Computed values

Within HSE06 on r²SCAN+rVV10 geometries, a free-standing (100) film of 6 cation layers cut from polar orthorhombic (Pca21) ZrO2 (polar axis c, with 2 HF taken up on each face per 26 Å² cell) (remark: not checked against measurements; the bare film is only metastable) is found to have an average adsorption energy E_ads per HF molecule, referenced to the clean slab (negative if favourable) of -1.743 eV.
Within r²SCAN+rVV10, a freestanding (100)-oriented antipolar Pbca HfO2 thin film with a thickness of 6 cation layers (planes indexed using lattice constants 10.0, 5.2, 5.0 Å, after adsorption of 1 HCl on each face of the 26 Å² cell) (remark: not checked against measurements; the bare film is only metastable) is found to have an average adsorption energy E_ads per HCl molecule, referenced to the clean slab (negative if favourable) of -2.254 eV.